Computed values

PBE gives Zn substituting for In in InCu3O2 in R-3m (1 in 4) a substitution energy E_sub of 0.51 eV.
PBEsol predicts that Si2CGe in Pmn2_1 has an a of 3.358 Å, a unit cell dimension b of 7.188 Å and a cell length c of 4.887 Å.
PBEsol gives KNa3H4 in Pm-3m a modulus of rigidity (Hill average) of 16.41 GPa, a polycrystalline Young's modulus (Hill) of 39.04 GPa, a mixing energy relative to NaH and KH in the Fm-3m structure of 45.76 meV per atom, an isotropic Poisson ratio (VRH) of 0.189, a v_L (polycrystal) of 5.454 km/s and a transverse acoustic velocity v_T in polycrystalline form of 3.376 km/s.
SevenNet-l3i5+D3(BJ) (machine-learned potential) predicts that a free-standing 2D crystal of Ga3SeS2 in C2/m (1L) has a cleavage energy E_cl of 0.30 J/m^2.
LDA predicts that HfPbSi4N8 in R3m (remark: doubtful: it includes the strain energy of another functional's geometry) has an enthalpy of formation of -1.02 eV/atom.
PBE gives wurtzite InSb(11-20) surface (4.7 Å thick layer) an electron affinity χ of 3.59 eV. Experimentally, InSb (F-43m) has an electron affinity of 4.59 eV (300 K).
SevenNet-l3i5 (machine-learned potential) gives TiCoBi(110) surface in F-43m (4.2 Å thick layer) a surface energy σ of 0.88 J/m^2.
LDA gives gold replacing manganese in MnCr2S4 in I4_1/amd (1 out of 4) (remark: doubtful: the moment doesn't fit the electron count, so bands are partly filled on this k-mesh) a net μ_spin per cell of 8.778 Bohr magnetons and a maximum spin magnetic moment on a single atom of 3.971 Bohr magnetons.